First-principles data

formula	symmetry	method	result
RuMnTiHf	P4mm, No. 99	PET-OMat-S (machine-learned potential)	Voigt–Reuss–Hill shear modulus 73.31 GPa; Hill Young's modulus E_H 193.2 GPa; C11 315.7 GPa; C12 103.8 GPa; C13 106.8 GPa; C33 325.4 GPa
Zr2TaIr	P42/mmc	PET-MAD-S 1.6 (machine-learned potential)	Voigt–Reuss–Hill shear modulus 39.35 GPa; Hill Young's modulus E_H 108.0 GPa; C11 242.2 GPa; C12 85.22 GPa; C13 86.29 GPa; C33 269.8 GPa
AlLiTe2	P-3m1, No. 164	PET-MAD-S 1.6 (machine-learned potential)	Voigt–Reuss–Hill shear modulus 16.63 GPa; Hill Young's modulus E_H 43.53 GPa; C11 79.45 GPa; C12 35.54 GPa; C13 18.07 GPa; C33 52.85 GPa
SnSrNaK	F-43m, No. 216	PET-OMat-S (machine-learned potential)	Voigt–Reuss–Hill shear modulus 11.45 GPa; Hill Young's modulus E_H 28.42 GPa; C11 30.95 GPa; C12 11.94 GPa; C44 12.97 GPa; Poisson's ratio from the Hill-averaged bulk and shear moduli 0.241
Hg3NBr3	Pm, No. 6	AM05	Voigt–Reuss–Hill shear modulus 8.44 GPa; Hill Young's modulus E_H 22.89 GPa; Poisson's ratio from the Hill-averaged bulk and shear moduli 0.357; longitudinal sound speed in the polycrystalline material 2.200 km/s; speed of sound (shear waves, polycrystal) 1.038 km/s
PbCs2ClBr5	I4mm, No. 107	PET-OMAD-S+D3(BJ) (machine-learned potential)	Voigt–Reuss–Hill shear modulus 9.09 GPa; Hill Young's modulus E_H 23.20 GPa; C11 32.26 GPa; C12 7.47 GPa; C13 12.75 GPa; C33 24.74 GPa
SnAg2CaSe4	I-4, No. 82	DFT (PBEsol)	Voigt–Reuss–Hill shear modulus 7.28 GPa; Hill Young's modulus E_H 20.78 GPa; C11 50.63 GPa; C12 42.20 GPa; C13 44.45 GPa
SnSb2S2Te2	R3m, No. 160	DFT (LDA)	Voigt–Reuss–Hill shear modulus 25.93 GPa; Hill Young's modulus E_H 65.38 GPa; C11 95.86 GPa; C12 30.59 GPa; C13 30.61 GPa; C33 51.91 GPa
BaPbW2O8	I-4m2	PET-OMAD-S (machine-learned potential)	Voigt–Reuss–Hill shear modulus 9.42 GPa; Hill Young's modulus E_H 26.83 GPa; C11 98.63 GPa; C12 25.70 GPa; C13 39.57 GPa; C33 131.0 GPa
SnCu4As10	R3m, No. 160	PET-OMat-S (machine-learned potential)	Voigt–Reuss–Hill shear modulus 24.32 GPa; Hill Young's modulus E_H 55.51 GPa; C11 63.53 GPa; C12 10.62 GPa; C13 2.00 GPa; C33 75.89 GPa
K2AuCl4	P4/mmm	hybrid DFT (HSE06)	Voigt–Reuss–Hill shear modulus 6.60 GPa; Hill Young's modulus E_H 16.78 GPa; C11 25.29 GPa; C12 6.85 GPa; C13 5.78 GPa; C33 22.89 GPa
Zn3HgCd2Se6	P3m1, No. 156	MACE-MPA-0+D3(BJ) (machine-learned potential)	Voigt–Reuss–Hill shear modulus 15.78 GPa; Hill Young's modulus E_H 43.06 GPa; C11 74.12 GPa; C12 44.06 GPa; C13 36.73 GPa; C33 95.82 GPa
SrBa2Si6	R-3, No. 148	PET-OMAD-S (machine-learned potential)	Voigt–Reuss–Hill shear modulus 32.51 GPa; Hill Young's modulus E_H 80.78 GPa; largest normal-mode wavenumber at the simulation cell's Brillouin-zone center 412.8 cm^-1; BaSi2–SrSi2 mixing energy (P-3m1 endmembers as reference) 3.734 meV per atom; Poisson's ratio from the Hill-averaged bulk and shear moduli 0.242; longitudinal sound speed in the polycrystalline material 4.841 km/s
Sr2SiO4	Fddd, No. 70	DFT (PBEsol)	Voigt–Reuss–Hill shear modulus 30.79 GPa; Hill Young's modulus E_H 82.99 GPa; Poisson's ratio from the Hill-averaged bulk and shear moduli 0.348; longitudinal sound speed in the polycrystalline material 5.570 km/s; speed of sound (shear waves, polycrystal) 2.690 km/s
FeCaOTe	P2_1/m, No. 11	PET-OMat-S+D3(BJ) (machine-learned potential)	Voigt–Reuss–Hill shear modulus 42.70 GPa; Hill Young's modulus E_H 102.1 GPa; largest normal-mode wavenumber at the simulation cell's Brillouin-zone center 515.8 cm^-1; Poisson's ratio from the Hill-averaged bulk and shear moduli 0.195; longitudinal sound speed in the polycrystalline material 4.811 km/s; speed of sound (shear waves, polycrystal) 2.960 km/s
TaBiSrBaO6	R3, No. 146	SevenNet-0 (machine-learned potential)	Voigt–Reuss–Hill shear modulus 42.88 GPa; Hill Young's modulus E_H 114.0 GPa; largest normal-mode wavenumber at the simulation cell's Brillouin-zone center 733.3 cm^-1; Ba2BiTaO6–Sr2BiTaO6 mixing energy (R-3 endmembers as reference) 5.748 meV per atom; Poisson's ratio from the Hill-averaged bulk and shear moduli 0.329; longitudinal sound speed in the polycrystalline material 4.753 km/s
Zn3Hg2S3Se2	R3m, No. 160	Stillinger-Weber (force field)	Voigt–Reuss–Hill shear modulus 25.76 GPa; Hill Young's modulus E_H 69.19 GPa; C11 103.5 GPa; C12 55.72 GPa; C13 55.24 GPa; C33 123.7 GPa
YAg2CsCl6	R-3, No. 148	DFT (PBEsol)	Voigt–Reuss–Hill shear modulus 4.84 GPa; Hill Young's modulus E_H 13.04 GPa; C11 24.23 GPa; C12 12.64 GPa; C13 8.43 GPa
In3Al2PSb4	R3m	DFT (PBEsol)	Voigt–Reuss–Hill shear modulus 24.10 GPa; Hill Young's modulus E_H 62.32 GPa; C11 85.88 GPa; C12 35.28 GPa; C13 28.40 GPa; C33 95.26 GPa
Zn4AgZr	F-43m, No. 216	MACE-MPA-0 (machine-learned potential)	Voigt–Reuss–Hill shear modulus 9.28 GPa; Hill Young's modulus E_H 26.80 GPa; C11 85.63 GPa; C12 77.67 GPa; C44 16.17 GPa; Poisson's ratio from the Hill-averaged bulk and shear moduli 0.444
Ca3MgSr2Ba6	Imm2, No. 44	DFT (PBEsol)	Voigt–Reuss–Hill shear modulus 5.95 GPa; Hill Young's modulus E_H 15.23 GPa; largest normal-mode wavenumber at the simulation cell's Brillouin-zone center 127.4 cm^-1; Ba2SrCa–Ba2MgCa mixing energy (F-43m endmembers as reference) 13.21 meV per atom; Poisson's ratio from the Hill-averaged bulk and shear moduli 0.280; longitudinal sound speed in the polycrystalline material 2.432 km/s
InBi2SbSe6	Pm, No. 6	PET-OMat-S (machine-learned potential)	Voigt–Reuss–Hill shear modulus 9.81 GPa; Hill Young's modulus E_H 25.44 GPa; largest normal-mode wavenumber at the simulation cell's Brillouin-zone center 189.7 cm^-1; BiSbSe3–BiInSe3 mixing energy (P21/m endmembers as reference) 10.88 meV per atom; Poisson's ratio from the Hill-averaged bulk and shear moduli 0.297; longitudinal sound speed in the polycrystalline material 2.349 km/s
Sb4SeS	P-1, No. 2	rVV10	Voigt–Reuss–Hill shear modulus 9.70 GPa; Hill Young's modulus E_H 24.78 GPa; Poisson's ratio from the Hill-averaged bulk and shear moduli 0.278
FeCa4	Pm-3m, No. 221	PET-OMat-S (machine-learned potential)	Voigt–Reuss–Hill shear modulus 15.57 GPa; Hill Young's modulus E_H 38.06 GPa; C11 54.72 GPa; C12 6.90 GPa; C44 11.60 GPa; Poisson's ratio from the Hill-averaged bulk and shear moduli 0.222
ZnCo4Mn3	R-3m, No. 166	MACE-MPA-0 (machine-learned potential)	Voigt–Reuss–Hill shear modulus 88.27 GPa; Hill Young's modulus E_H 224.6 GPa; C11 311.2 GPa; C12 104.8 GPa; C13 79.08 GPa; C33 331.6 GPa
Ni2TiZrGe4	P4mm, No. 99	MACE-MPA-0 (machine-learned potential)	Voigt–Reuss–Hill shear modulus 66.96 GPa; Hill Young's modulus E_H 168.9 GPa; C11 202.2 GPa; C12 89.42 GPa; C13 90.93 GPa; C33 136.0 GPa
AgCuSb	F-43m	PET-OMAD-S (machine-learned potential)	Voigt–Reuss–Hill shear modulus 20.54 GPa; Hill Young's modulus E_H 57.09 GPa; C11 108.1 GPa; C12 75.31 GPa; C44 23.89 GPa; Poisson's ratio from the Hill-averaged bulk and shear moduli 0.390
AgCu2Nb	P4/mmm, No. 123	PET-OMAD-S (machine-learned potential)	Voigt–Reuss–Hill shear modulus 44.16 GPa; Hill Young's modulus E_H 119.8 GPa; C11 199.1 GPa; C12 106.3 GPa; C13 121.1 GPa; C33 163.7 GPa
TlSiP	R3m, No. 160	DFT (PBEsol)	Voigt–Reuss–Hill shear modulus 34.49 GPa; Hill Young's modulus E_H 87.59 GPa; C11 108.7 GPa; C12 41.24 GPa; C13 33.10 GPa; C33 140.8 GPa
RhNaTe2	R-3m, No. 166	DFT (PBEsol)	Voigt–Reuss–Hill shear modulus 21.54 GPa; Hill Young's modulus E_H 55.70 GPa; C11 105.8 GPa; C12 36.73 GPa; C13 27.36 GPa
AlGaTe3	Cmc2_1, No. 36	rVV10	Voigt–Reuss–Hill shear modulus 12.53 GPa; Hill Young's modulus E_H 33.08 GPa; largest normal-mode wavenumber at the simulation cell's Brillouin-zone center 261.8 cm^-1; Poisson's ratio from the Hill-averaged bulk and shear moduli 0.321
NiHf3	P4/mmm, No. 123	MACE-MPA-0 (machine-learned potential)	Voigt–Reuss–Hill shear modulus 41.74 GPa; Hill Young's modulus E_H 111.5 GPa; C11 192.4 GPa; C12 66.56 GPa; C13 92.80 GPa; C33 138.0 GPa